When the Si vacancy in α-quartz silicon(IV) oxide (space group P3221, No. 154) (net spin 0 μB at charge -2 and 1 μB at charge -3) is calculated with DD-r2SCAN (remark: a lower electronic state was found; an unsure charge correction; such values missed their lab check), the lattice relaxation energy in charge state -2, starting from the relaxed structure of charge state -3 is 4.74 eV and the lattice relaxation energy in charge state -3, starting from the relaxed structure of charge state -2 is 4.95 eV. We ran HSE on Ag on Si's site in 4H-SiC (space group P63mc) (on the hexagonal site of Si, net spin 2 μB at charge -1 and 1 μB at charge -2) (remark: the spin is unsure; such values missed their lab check) and found that its lattice relaxation energy in charge state -1, starting from the relaxed structure of charge state -2 is 0.27 eV, its dimensionless Huang–Rhys coupling constant S for the defect relaxing in charge state -1 from its charge -2 geometry is 4.2, its effective phonon frequency ħΩ for charge state -1 in the -1/-2 configuration coordinate diagram is 51 meV, its lattice relaxation energy in charge state -2, starting from the relaxed structure of charge state -1 is 0.27 eV, its dimensionless Huang–Rhys coupling constant S for the defect relaxing in charge state -2 from its charge -1 geometry is 4.1 and its effective phonon frequency ħΩ for charge state -2 in the -1/-2 configuration coordinate diagram is 53 meV. When the complex formed by La at the Hf position and the O vacancy in monoclinic hafnium(IV) oxide (space group P21/c, No. 14) (on the O site with 3 Hf neighbours at a mean 2.08 Å, net spin 0 μB at charge +1 and 1 μB at charge 0) is calculated with HISS (remark: such values missed their lab check), the lattice relaxation energy in charge state +1, starting from the relaxed structure of charge state 0 is 1.31 eV, the dimensionless Huang–Rhys coupling constant S for the defect relaxing in charge state +1 from its charge 0 geometry is 42, the effective phonon frequency ħΩ for charge state +1 in the +1/0 configuration coordinate diagram is 27 meV, the lattice relaxation energy in charge state 0, starting from the relaxed structure of charge state +1 is 1.37 eV, the dimensionless Huang–Rhys coupling constant S for the defect relaxing in charge state 0 from its charge +1 geometry is 40 and the effective phonon frequency ħΩ for charge state 0 in the +1/0 configuration coordinate diagram is 30 meV. We ran HSE on Ge at the N position in gallium mononitride (net spin 3 μB at charge +2 and 2 μB at charge +1, in a metastable form at charge +1) (remark: such values missed their lab check) and found that its lattice relaxation energy in charge state +2, starting from the relaxed structure of charge state +1 is 0.52 eV, its dimensionless Huang–Rhys coupling constant S for the defect relaxing in charge state +2 from its charge +1 geometry is 14, its effective phonon frequency ħΩ for charge state +2 in the +2/+1 configuration coordinate diagram is 31 meV, its lattice relaxation energy in charge state +1, starting from the relaxed structure of charge state +2 is 0.57 eV, its dimensionless Huang–Rhys coupling constant S for the defect relaxing in charge state +1 from its charge +2 geometry is 14 and its effective phonon frequency ħΩ for charge state +1 in the +2/+1 configuration coordinate diagram is 34 meV. When the complex formed by a Si antisite on the N site and the N vacancy in beta-trisilicon tetranitride (space group P63/m, No. 176) (on the N site with 3 Si neighbours at a mean 1.74 Å and the N site with 3 Si neighbours at a mean 1.74 Å, net spin 0 μB at charge 0 and 1 μB at charge -1, in a metastable form at charge 0) is calculated with HSE (remark: one charge is never the lowest (negative U); such values missed their lab check), the lattice relaxation energy in charge state 0, starting from the relaxed structure of charge state -1 is 0.72 eV, the dimensionless Huang–Rhys coupling constant S for the defect relaxing in charge state 0 from its charge -1 geometry is 17, the effective phonon frequency ħΩ for charge state 0 in the 0/-1 configuration coordinate diagram is 33 meV, the lattice relaxation energy in charge state -1, starting from the relaxed structure of charge state 0 is 0.75 eV, the dimensionless Huang–Rhys coupling constant S for the defect relaxing in charge state -1 from its charge 0 geometry is 19 and the effective phonon frequency ħΩ for charge state -1 in the 0/-1 configuration coordinate diagram is 31 meV. When interstitial Zn in diamond cubic Si (space group Fd-3m) (net spin 1 μB at charge +1 and 0 μB at charge 0) is calculated with r²SCAN (remark: such values missed their lab check), the lattice relaxation energy in charge state +1, starting from the relaxed structure of charge state 0 is 0.01 eV, the dimensionless Huang–Rhys coupling constant S for the defect relaxing in charge state +1 from its charge 0 geometry is 0.28, the effective phonon frequency ħΩ for charge state +1 in the +1/0 configuration coordinate diagram is 34 meV, the lattice relaxation energy in charge state 0, starting from the relaxed structure of charge state +1 is 0.01 eV, the dimensionless Huang–Rhys coupling constant S for the defect relaxing in charge state 0 from its charge +1 geometry is 0.28 and the effective phonon frequency ħΩ for charge state 0 in the +1/0 configuration coordinate diagram is 34 meV.